Computed values

Within r2SCAN, MoNa2O6Se in #198 (absolute temperature 300 K) is found to have a phonon thermal conductivity (κ_ph) of 1.2 W m⁻¹ K⁻¹, an isotopically pure lattice thermal conductivity of 1.2 W m⁻¹ K⁻¹, a phonon thermal conductivity for a grain size of 100 nm of 1.0 W m⁻¹ K⁻¹, a lattice heat diffusivity of 0.54 mm²/s, a volumetric specific heat at constant volume of 2.20 MJ/(m³ K) and a heat-capacity-weighted relative anharmonic linewidth (% of phonon frequency) of 4.7.
As2Ca2OSr2 in #139 was studied in r²SCAN+rVV10 and r²SCAN, where its centre of the most intense infrared absorption band equals 389 cm^-1, its I_IR of the strongest band equals 1359 km/mol, its sum of IR intensities equals 3588 km/mol and its highest polar longitudinal optical phonon frequency equals 431 cm^-1.
Na3Ca3GaP4 in P63mc was studied in r2SCAN (remark: without LO-TO splitting), where its highest phonon wavenumber at q = 0 (without LO–TO splitting) equals 336 cm^-1.
HfO8Si2Zr in #119 was studied in r2SCAN, where its powder SHG coefficient equals 0.04 pm/V, its d_max for E(2ω) ∥ E(ω) equals 0.06 pm/V and its nonlinear optical Miller delta δ_M equals 0.002 pm/V.